DFT results

With LDA, we obtain for As substituting for S (next to 2 Cd and 2 Zn) in CdZn2S3 in I-4m2 (1 in 15) a total magnetic moment per cell of 1 μ_B and a maximum local spin moment of 0.441 μ_B.